Ba3SeS2 (space group Immm), at 300 K | r²SCAN+rVV10 | lattice thermal conductivity within one 100 nm grain (a): 3.2 W/(m K) | lattice thermal conductivity within one 100 nm grain (b): 3.1 W/(m K) | lattice thermal conductivity within one 100 nm grain (c): 2.7 W/(m K)
4H-SnSe2, temperature: 600 K | r²SCAN+rVV10 | lattice thermal conductivity within one 100 nm grain (a): 3.8 W/(m K) | lattice thermal conductivity within one 100 nm grain (b): 3.8 W/(m K) | lattice thermal conductivity within one 100 nm grain (c): 0.42 W/(m K)
Cs2SnSe3 (space group C2/m), temperature: 300 K | r²SCAN+rVV10 | lattice thermal conductivity within one 100 nm grain (a): 0.25 W/(m K) | lattice thermal conductivity within one 100 nm grain (b): 0.44 W/(m K) | lattice thermal conductivity within one 100 nm grain (c): 0.24 W/(m K)
MgMnN2 (space group R-3m), temperature: 300 K | r2SCAN | lattice thermal conductivity within one 100 nm grain (a): 24 W/(m K) | lattice thermal conductivity within one 100 nm grain (b): 24 W/(m K) | lattice thermal conductivity within one 100 nm grain (c): 12 W/(m K)
CdIn4P4S (space group R3m), at 600 K | r²SCAN+rVV10 | lattice thermal conductivity within one 100 nm grain (a): 5.2 W/(m K) | lattice thermal conductivity within one 100 nm grain (b): 5.2 W/(m K) | lattice thermal conductivity within one 100 nm grain (c): 2.8 W/(m K)
ZnNiP2O7 (space group P-1), temperature: 300 K | r²SCAN+U | lattice thermal conductivity within one 100 nm grain (a): 3.3 W/(m K) | lattice thermal conductivity within one 100 nm grain (b): 3.2 W/(m K) | lattice thermal conductivity within one 100 nm grain (c): 2.1 W/(m K)
Cu2CdSiTe2Se2 (space group Fmm2), at 600 K | r²SCAN+rVV10 | lattice thermal conductivity within one 100 nm grain (a): 1.1 W/(m K) | lattice thermal conductivity within one 100 nm grain (b): 1.0 W/(m K) | lattice thermal conductivity within one 100 nm grain (c): 0.80 W/(m K)
BaVSi2O7 (space group Cmcm), at 300 K | r²SCAN+U | lattice thermal conductivity within one 100 nm grain (a): 5.5 W/(m K) | lattice thermal conductivity within one 100 nm grain (b): 2.2 W/(m K) | lattice thermal conductivity within one 100 nm grain (c): 5.4 W/(m K)